DFT results

1. Σ5 (430)/(100)[001] asymmetric tilt grain boundary in rock-salt MgO: r2SCAN shortest Mg-Mg distance 2.86 Å, minimum interatomic distance between Mg and O 1.94 Å, shortest O-O distance 2.86 Å